Simulation summary

CsRbLa2O4 (#187) ([1-100] axis strained uniaxially by -3%) was studied in DFT (LDA), where its volume per atom equals 19.0 Å^3/atom.

Within PET-OMat-S (machine-learned potential), Zr5Mn3 (#123) is found to have a bulk modulus of 103 GPa.

Cu2CrSnSe4 (#121) was studied in DFT-PBEsol, where its magnetic moment per atom equals 0.35 μ_B/atom.

Within PET-MAD-S 1.6 (machine-learned potential), Cu4In3Bi (#15) is found to have a polycrystalline shear modulus in the Voigt-Reuss-Hill approximation of 17.97 GPa, a modulus of elasticity (Hill average) of 50.07 GPa, a highest zone-center phonon frequency of the computed cell of 225.1 cm-1, a relative energy vs. Pmm2 ordering of 2.995 meV per atom, a Poisson's ratio (Hill) of 0.393 and a vL (polycrystal) of 3.417 km s⁻¹.